Relaxed structures from a DFT study of a Ge vacancy near the interface of pseudomorphic Ge on Si(001)

They can include metastable forms and reference structures, such as a clean host or a free molecule. Learned potentials proposed many of the starting structures, and made any amorphous part.

A periodic cell (Ge239Si240, charge -2), relaxed in HSE06:
479
Lattice="12.174 12.174 0 -12.174 12.174 0 0 0 33.8162" pbc="T T T"
Ge -0.61 1.825 0.704
Ge 3.043 3.043 0.704
Ge -1.827 5.478 0.701
Ge 1.827 6.696 0.7
Ge -6.697 7.911 0.704
Ge 5.478 7.916 0.704
Ge -3.046 9.131 0.7
Ge 9.13 9.133 0.705
Ge 0.608 10.349 0.702
Ge -7.915 11.565 0.703
Ge 4.26 11.567 0.703
Ge -4.262 12.784 0.703
Ge 7.914 12.785 0.703
Ge -0.609 14.002 0.704
Ge 3.041 15.215 0.703
Ge -5.478 16.436 0.703
Ge 6.695 16.434 0.704
Ge -1.826 17.653 0.704
Ge 1.825 18.868 0.705
Ge 0.607 22.521 0.704
Ge -1.219 3.652 2.169
Ge 2.434 4.871 2.168
Ge 6.087 6.09 2.169
Ge -2.438 7.304 2.165
Ge 1.219 8.523 2.165
Ge -7.306 9.737 2.169
Ge 4.869 9.742 2.171
Ge -3.653 10.956 2.168
Ge 8.523 10.961 2.171
Ge 0 12.175 2.169
Ge 12.171 12.173 2.171
Ge -8.523 13.391 2.171
Ge 3.651 13.391 2.172
Ge -4.87 14.61 2.171
Ge 7.304 14.609 2.172
Ge -1.216 15.828 2.171
Ge 2.432 17.04 2.17
Ge 6.086 18.258 2.171
Ge -2.435 19.48 2.17
Ge 1.216 20.695 2.17
Ge -3.043 3.043 3.634
Ge 0.608 4.261 3.63
Ge 4.26 5.482 3.629
Ge -4.259 6.69 3.632
Ge -0.61 7.913 3.621
Ge 3.04 9.136 3.632
Ge -5.479 10.345 3.629
Ge 6.696 10.356 3.631
Ge -1.827 11.566 3.63
Ge 10.348 11.564 3.638
Ge -10.35 12.78 3.632
Ge 1.824 12.784 3.634
Ge -6.696 14 3.632
Ge 5.478 14.001 3.635
Ge -3.043 15.22 3.632
Ge 0.608 16.437 3.638
Ge 4.259 17.645 3.631
Ge -4.261 18.873 3.631
Ge -0.609 20.087 3.635
Ge 3.042 21.302 3.631
Ge 1.217 2.435 5.092
Ge -3.649 4.867 5.101
Ge -0.006 6.09 5.086
Ge 3.651 7.31 5.09
Ge -4.87 8.517 5.09
Ge 7.309 8.531 5.09
Ge -1.213 9.737 5.087
Ge -9.741 10.953 5.095
Ge 2.43 10.96 5.101
Ge -6.088 12.17 5.091
Ge 6.085 12.177 5.101
Ge -2.436 13.392 5.092
Ge 9.74 13.392 5.1
Ge 1.215 14.608 5.1
Ge -7.305 15.83 5.091
Ge 4.87 15.824 5.101
Ge -3.652 17.047 5.095
Ge -0.001 18.265 5.103
Ge 3.646 19.47 5.09
Ge -1.217 21.91 5.103
Ge 1.817 6.707 6.545
Ge -6.7 7.898 6.546
Ge 5.481 7.928 6.546
Ge -3.036 9.12 6.545
Ge -0.605 1.827 6.562
Ge 3.043 3.046 6.553
Ge -1.819 5.473 6.564
Ge 0.6 10.354 6.565
Ge -7.915 11.563 6.555
Ge 4.256 11.572 6.565
Ge -4.262 12.781 6.553
Ge 7.914 12.782 6.565
Ge -0.614 14 6.562
Ge 3.041 15.218 6.565
Ge -5.478 16.438 6.555
Ge 6.699 16.429 6.565
Ge -1.829 17.657 6.566
Ge 1.825 18.875 6.568
Ge -3.044 21.3 6.568
Ge 0.61 22.518 6.565
Ge -1.201 3.651 8.034
Ge 2.425 4.882 8.001
Ge 6.093 6.106 8.002
Ge -2.434 7.301 8.022
Ge 1.215 8.525 8.022
Ge -7.312 9.721 8.002
Ge 4.87 9.744 8.023
Ge -3.644 10.944 8.001
Ge 8.527 10.957 8.028
Ge -12.166 12.176 8.024
Ge -0.017 12.176 8.034
Ge -8.513 13.395 8.014
Ge 3.644 13.395 8.035
Ge -4.88 14.606 8.014
Ge 7.311 14.606 8.035
Ge -1.227 15.825 8.024
Ge 2.428 17.044 8.028
Ge 6.085 18.257 8.024
Ge -2.439 19.476 8.041
Ge 1.22 20.699 8.041
Ge 4.253 5.514 9.439
Ge -5.472 10.313 9.439
Ge -3.028 3.039 9.497
Ge 0.632 4.261 9.498
Ge -4.26 6.689 9.486
Ge -0.61 7.913 9.488
Ge -9.121 9.143 9.5
Ge 3.041 9.138 9.486
Ge 6.699 10.346 9.489
Ge -1.851 11.566 9.498
Ge 10.358 11.565 9.489
Ge -10.336 12.787 9.483
Ge 1.809 12.788 9.498
Ge -6.696 14 9.488
Ge 5.478 14.001 9.495
Ge -3.057 15.213 9.483
Ge 0.597 16.436 9.489
Ge 4.256 17.655 9.489
Ge -4.271 18.858 9.5
Ge -0.609 20.087 9.505
Ge 3.656 7.313 10.944
Ge -4.874 8.514 10.944
Ge -6.074 12.124 10.891
Ge -7.319 15.877 10.892
Ge 1.268 2.437 10.962
Ge -3.651 4.866 10.952
Ge 0.009 6.09 10.953
Ge 7.31 8.523 10.957
Ge -1.228 9.737 10.953
Ge -9.702 10.986 10.963
Ge 2.432 10.961 10.952
Ge 6.1 12.174 10.955
Ge -2.487 13.39 10.962
Ge 9.775 13.39 10.963
Ge 1.18 14.611 10.963
Ge 4.855 15.827 10.955
Ge -3.69 17.015 10.963
Ge -0.026 18.246 10.965
Ge 3.645 19.478 10.957
Ge -1.193 21.929 10.965
Ge -0.557 1.832 12.421
Ge -1.821 5.478 12.413
Ge 1.84 6.686 12.417
Ge -6.707 7.93 12.418
Ge 5.488 7.896 12.418
Ge -3.059 9.142 12.417
Ge 0.602 10.349 12.413
Ge -7.866 11.619 12.424
Ge 4.268 11.563 12.412
Ge -4.334 12.791 12.423
Ge 7.938 12.786 12.413
Ge -0.662 13.995 12.421
Ge -9.059 15.21 12.422
Ge 3.017 15.215 12.413
Ge -5.527 16.381 12.424
Ge 6.687 16.438 12.412
Ge -1.868 17.628 12.422
Ge 1.807 18.868 12.414
Ge -3.026 21.307 12.414
Ge 0.649 22.547 12.422
Ge -1.19 3.658 13.875
Ge 2.494 4.873 13.879
Ge 6.047 6.052 13.881
Ge -2.45 7.304 13.868
Ge 1.231 8.523 13.868
Ge 4.906 9.742 13.87
Ge -7.266 9.774 13.88
Ge -3.713 10.954 13.879
Ge 8.618 10.985 13.877
Ge -0.029 12.169 13.875
Ge -11.94 12.253 13.894
Ge 3.643 13.389 13.87
Ge -7.987 13.574 13.903
Ge -5.407 14.426 13.904
Ge 7.312 14.612 13.87
Ge -1.453 15.748 13.894
Ge 2.337 17.016 13.877
Ge 6.049 18.259 13.87
Ge -2.448 19.471 13.878
Ge 1.229 20.704 13.878
Ge -3.028 3.049 15.324
Ge 0.652 4.256 15.323
Ge -4.29 6.708 15.332
Ge -0.61 7.913 15.325
Ge 3.071 9.119 15.332
Ge -9.11 9.158 15.321
Ge 6.757 10.36 15.321
Ge -1.871 11.571 15.323
Ge 10.497 11.613 15.315
Ge 1.809 12.778 15.325
Ge -9.998 12.899 15.33
Ge 5.477 14 15.323
Ge -3.395 15.102 15.33
Ge 0.458 16.388 15.315
Ge 4.198 17.642 15.321
Ge -4.283 18.843 15.321
Ge -0.609 20.087 15.322
Ge 4.306 5.351 15.418
Ge -5.526 10.475 15.418
Ge -6.212 12.548 16.611
Ge -7.181 15.453 16.611
Ge 1.321 2.461 16.808
Ge -3.654 4.876 16.784
Ge 0.015 6.083 16.783
Ge 3.673 7.265 16.769
Ge 7.313 8.512 16.784
Ge -4.892 8.562 16.769
Ge -1.234 9.744 16.782
Ge -9.646 10.996 16.808
Ge 2.435 10.951 16.784
Ge 6.102 12.174 16.784
Ge -2.54 13.366 16.808
Ge 9.782 13.4 16.784
Ge 1.173 14.601 16.784
Ge 4.853 15.827 16.784
Ge -3.747 17.005 16.808
Ge -0.037 18.247 16.786
Ge 3.642 19.489 16.784
Ge -1.182 21.928 16.786
Si -0.551 1.832 18.17
Si -1.818 5.479 18.185
Si 1.843 6.696 18.192
Si -6.696 7.92 18.19
Si 5.477 7.907 18.19
Si -3.062 9.131 18.192
Si 0.599 10.348 18.185
Si -7.793 11.602 18.177
Si 4.265 11.565 18.185
Si -4.382 12.737 18.181
Si 7.938 12.784 18.179
Si -0.668 13.995 18.17
Si 3.017 15.217 18.179
Si -9.011 15.264 18.181
Si -5.6 16.4 18.178
Si 6.69 16.436 18.185
Si -1.874 17.627 18.17
Si 1.81 18.865 18.177
Si -3.029 21.31 18.177
Si 0.655 22.549 18.17
Si -1.193 3.651 19.529
Si 2.454 4.865 19.541
Si -6.09 6.09 19.537
Si -2.435 7.305 19.535
Si 1.216 8.522 19.535
Si 4.87 9.737 19.537
Si -7.298 9.755 19.538
Si -3.672 10.962 19.541
Si 8.529 10.956 19.536
Si -12.154 12.18 19.538
Si -0.026 12.177 19.529
Si -8.512 13.395 19.529
Si 3.643 13.392 19.531
Si -4.881 14.606 19.529
Si 7.312 14.609 19.531
Si -1.239 15.821 19.538
Si 2.426 17.045 19.536
Si -6.095 18.246 19.539
Si -2.444 19.47 19.526
Si 1.225 20.705 19.526
Si -3.029 3.043 20.884
Si 0.623 4.268 20.896
Si 4.259 5.492 20.911
Si -4.26 6.694 20.897
Si -0.61 7.914 20.897
Si -9.122 9.131 20.891
Si 3.041 9.134 20.897
Si -5.477 10.335 20.911
Si 6.698 10.348 20.893
Si -1.842 11.559 20.896
Si 10.359 11.568 20.888
Si -10.328 12.789 20.895
Si 1.81 12.784 20.884
Si -6.696 14.001 20.898
Si 5.478 14.001 20.887
Si -3.065 15.212 20.895
Si 0.596 16.434 20.888
Si 4.257 17.653 20.893
Si -4.271 18.871 20.891
Si -0.609 20.088 20.877
Si -3.646 4.866 22.248
Si 2.427 10.961 22.248
Si 6.086 12.175 22.248
Si 9.744 13.391 22.248
Si 1.211 14.61 22.248
Si 4.869 15.826 22.248
Si -3.654 17.046 22.25
Si -0.003 18.265 22.245
Si -1.216 21.91 22.245
Si 1.221 2.436 22.252
Si 0 6.087 22.255
Si 3.65 7.312 22.263
Si -4.869 8.515 22.263
Si 7.306 8.522 22.253
Si -1.219 9.74 22.255
Si -9.739 10.955 22.25
Si -6.089 12.174 22.255
Si -2.44 13.391 22.252
Si -7.304 15.827 22.255
Si 3.65 19.479 22.253
Si -0.605 1.828 23.608
Si 3.045 3.046 23.613
Si -1.826 5.48 23.613
Si 1.823 6.7 23.616
Si -6.697 7.908 23.614
Si 5.478 7.92 23.614
Si -3.042 9.127 23.616
Si 9.132 9.133 23.608
Si 0.607 10.347 23.613
Si -7.913 11.562 23.611
Si 4.257 11.568 23.605
Si -4.264 12.781 23.613
Si 7.915 12.784 23.605
Si -0.614 13.999 23.608
Si 3.041 15.217 23.605
Si -5.48 16.439 23.611
Si 6.698 16.433 23.605
Si -1.829 17.656 23.606
Si 1.823 18.868 23.608
Si 0.61 22.519 23.606
Si 0 -0.001 24.964
Si -1.218 3.652 24.968
Si 2.434 4.871 24.97
Si 6.087 6.09 24.969
Si -2.435 7.303 24.974
Si 1.216 8.524 24.974
Si -7.306 9.737 24.969
Si 4.868 9.745 24.969
Si -3.653 10.956 24.97
Si 8.523 10.959 24.966
Si -0.001 12.175 24.968
Si -8.523 13.391 24.968
Si 3.65 13.393 24.965
Si -4.87 14.611 24.968
Si 7.305 14.608 24.965
Si -1.219 15.828 24.964
Si 2.432 17.042 24.966
Si 6.087 18.257 24.969
Si -2.434 19.481 24.967
Si 1.215 20.694 24.967
Si -3.044 3.044 26.325
Si 0.608 4.262 26.328
Si 4.261 5.481 26.327
Si -4.263 6.695 26.329
Si -0.61 7.913 26.33
Si 3.044 9.132 26.329
Si -5.48 10.347 26.327
Si 6.696 10.352 26.325
Si -1.827 11.565 26.328
Si 10.348 11.567 26.325
Si -10.349 12.782 26.324
Si 1.825 12.783 26.325
Si -6.696 14.001 26.325
Si 5.478 14.001 26.323
Si -3.044 15.219 26.324
Si 0.607 16.434 26.325
Si 4.259 17.649 26.325
Si -4.261 18.872 26.326
Si -0.609 20.087 26.326
Si 3.042 21.303 26.326
Si 1.217 2.434 27.683
Si -3.653 4.869 27.685
Si 0 6.087 27.686
Si 3.653 7.306 27.686
Si -4.872 8.521 27.686
Si 7.304 8.524 27.683
Si -1.219 9.74 27.686
Si -9.741 10.956 27.683
Si 2.434 10.958 27.685
Si -6.088 12.174 27.684
Si 6.087 12.176 27.683
Si -2.435 13.393 27.683
Si 9.739 13.393 27.684
Si 1.216 14.609 27.684
Si -7.305 15.827 27.684
Si 4.868 15.825 27.683
Si -3.652 17.045 27.683
Si -0.001 18.261 27.683
Si 3.651 19.477 27.683
Si -1.218 21.914 27.683
Si -0.609 1.827 29.042
Si 3.043 3.044 29.042
Si -1.827 5.479 29.043
Si 1.826 6.696 29.044
Si -6.698 7.913 29.043
Si 5.479 7.914 29.043
Si -3.045 9.131 29.044
Si 9.13 9.132 29.042
Si 0.608 10.348 29.043
Si -7.915 11.565 29.041
Si 4.261 11.566 29.042
Si -4.262 12.783 29.042
Si 7.913 12.784 29.042
Si -0.61 14 29.042
Si 3.042 15.217 29.042
Si -5.478 16.436 29.041
Si 6.694 16.435 29.042
Si -1.827 17.653 29.042
Si 1.825 18.869 29.042
Si 0.608 22.522 29.042
Si -0.001 0.001 30.4
Si -1.218 3.653 30.401
Si 2.435 4.869 30.401
Si -6.089 6.087 30.401
Si 6.088 6.087 30.4
Si -2.436 7.305 30.401
Si 1.217 8.522 30.401
Si -7.307 9.739 30.4
Si 4.87 9.74 30.401
Si -3.654 10.958 30.401
Si 8.521 10.958 30.4
Si -0.001 12.174 30.401
Si -8.523 13.392 30.4
Si 3.652 13.392 30.401
Si -4.87 14.609 30.4
Si 7.303 14.609 30.401
Si -1.218 15.826 30.4
Si 2.434 17.043 30.4
Si -2.435 19.479 30.4
Si 1.216 20.696 30.4
Si -3.044 3.044 31.759
Si 0.609 4.261 31.76
Si 4.262 5.478 31.759
Si -4.263 6.696 31.759
Si -0.61 7.913 31.759
Si -9.132 9.13 31.76
Si 3.044 9.131 31.759
Si -5.481 10.349 31.759
Si 6.696 10.349 31.76
Si -1.827 11.566 31.76
Si 10.347 11.566 31.759
Si -10.349 12.783 31.76
Si 1.825 12.783 31.759
Si -6.696 14 31.759
Si 5.478 14.001 31.76
Si -3.044 15.218 31.76
Si 0.608 16.435 31.759
Si 4.259 17.652 31.76
Si -4.261 18.871 31.761
Si -0.609 20.088 31.759
Si 1.217 2.435 33.114
Si -3.654 4.87 33.113
Si 0 6.087 33.112
Si 3.653 7.305 33.112
Si -4.872 8.522 33.112
Si 7.304 8.524 33.114
Si -1.219 9.74 33.112
Si -9.741 10.957 33.114
Si 2.435 10.957 33.113
Si -6.088 12.174 33.114
Si 6.087 12.175 33.114
Si -2.436 13.393 33.114
Si 9.739 13.393 33.112
Si 1.216 14.608 33.112
Si -7.304 15.826 33.113
Si 4.868 15.826 33.114
Si -3.652 17.044 33.114
Si 0 18.261 33.113
Si 3.651 19.477 33.114
Si -1.219 21.914 33.113
